DFT results

HSE06-D3(BJ)//r2SCAN+rVV10 predicts that the ligand transfer F* + Hacac → acac* + HF, which hands acac to a top Ga atom (originally bonded to 3 F and 2 O) on fluorinated β-phase Ga<sub>2</sub>O<sub>3</sub>(010) with 11.6 F per square nanometre (lateral cell area of 1.37 nm²) (remark: not checked against measurements; the surface is metastable, as it has a lower form) has an adsorption energy before reaction (negative if bound) of -1.88 eV, an E<sub>rxn</sub>, isolated reactants to isolated products of -0.87 eV, an energy of reaction from the isolated reactants to the adsorbed products, without desorption of -1.40 eV, a product desorption energy of 0.54 eV and a ΔE<sub>r</sub> between separated reactants and separated products, surface in its lowest-lying structure found of -1.08 eV.
RPBE//rev-vdW-DF2 predicts that the surface reaction SiI(ads) → I(ads) + Si(ads) on Si-terminated t-MoSi<sub>2</sub>(112), t = tetragonal (remark: the surface itself rearranges) has a forward barrier E<sub>a</sub>,fwd, referenced to the adsorbed reactant of 0.11 eV.
rev-vdW-DF2 gives NO on a ScSi(010) surface terminated by both Sc and Si atoms (indexed with c < a < b) (remark: this method missed its lab check) a ΔE<sub>ads</sub> (negative for stable adsorption) of -3.46 eV and an E<sub>form</sub> (ref. NH<sub>3</sub>(g), H<sub>2</sub>O(g), H<sub>2</sub>(g)) of 0.75 eV.
r2SCAN on r2SCAN+rVV10 geometries gives a C atom (bonded to 3 H and C; C-C 1.52 Å; one of 6 alike) of gaseous (tert-butylimido)tris(diethylamido)tantalum (Ta(NtBu)(NEt2)3) (molecule in vacuo) a Q<sub>Bader</sub> of C (ground state) of 0.01 e, a final-state Bader charge of C, including the core-hole charge of -1.09 e and a difference between the highest and lowest initial-state C 1s shifts of like atoms of 0.33 eV.